{"formula": "amorphous Ti59Pb41 oxide", "xc": "r2SCAN+rVV10", "remark": "a learned potential made the glass; this method failed its lab check; its conductivities tend to be low", "κAF(100 K) [W/m-K]": 0.323, "κAF(150 K) [W/m-K]": 0.453, "κAF(200 K) [W/m-K]": 0.548, "κAF(250 K) [W/m-K]": 0.616, "κAF(400 K) [W/m-K]": 0.726, "κAF(500 K) [W/m-K]": 0.760}
{"formula": "a-(SiO2)0.522(B2O3)0.185(CaO)0.204(Y2O3)0.089", "xc": "r2SCAN+rVV10", "remark": "a learned potential made the glass; this method failed its lab check; its conductivities tend to be low", "Allen-Feldman thermal conductivity at 300 K [W/m-K]": 0.713, "thermal diffusivity (300 K) [mm²/s]": 0.366}
{"formula": "amorphous Al2O3", "case": "interstitial Fe, mean over sites, Fermi level at the valence band's top, against bcc Fe", "xc": "r2SCAN", "remark": "the same calculation in HSE06 failed its lab check; a learned potential made the glass", "formation energy of the defect with charge +3 [eV]": -2.82, "formation energy of the defect with charge +2 [eV]": -2.31, "formation energy of the defect with charge +1 [eV]": 0.29, "formation energy of the defect with charge 0 [eV]": 4.12}
{"formula": "a-(La2O3)0.408(SiO2)0.592", "xc": "r2SCAN+rVV10", "remark": "a learned potential made the glass", "ρ [g cm⁻³]": 4.99}